DFT results

Compound & Symmetry & Case & Functional & Remark & Result \\
\hline
cubic ZrC & #225 & (111)-oriented surface, stepped cleavage, 16.3 Å slab, surface cell 6.66 Å × 6.66 Å, γ = 60°, C at 0.02 Å depth below the outermost atom & r2SCAN meta-GGA & may depend on the slab's thickness; r2SCAN probably overstates the clean faces' magnetism; the clean faces are a reconstruction, which may need heat to form & Bader charge -1.00 e \\
CH3CH(CH3)OH(ads) → CH3CH(CH2)OH(ads) + H(ads) on Me-amd-precovered (2.5 nm⁻²) Rh(111) & - & 1.57 nm² cell, Me-amd: N,N'-dimethylacetamidinate & optB88-vdW//rev-vdW-DF2 & the same calculation in rev-vdW-DF2 missed its lab check on clean surfaces' barriers; it binds differently on the clean surface; the clean surface's cell may differ in width & energy of the transition state less that on the clean surface, both relative to the gas 0.02 eV \\
GaAs & - & C_i defect, spin state with total moment 1 μB for defect charge +1 and 2 μB for defect charge 0, metastable form of the defect at charge +1 & HSE06 hybrid DFT & the spin is unsure & transition level above valence band (+1/0) 0.22 eV; transition level below conduction band (+1/0) 1.13 eV \\
a single Ag adatom on bare α-quartz SiO2(0001), closed by siloxane bridges & - & - & rev-vdW-DF2 & the same calculation in r2SCAN+rVV10 missed its lab check on barriers; the search for paths was incomplete & hopping diffusion barrier in the easiest direction 0.030 eV; hopping diffusion barrier in the second easiest direction 0.031 eV \\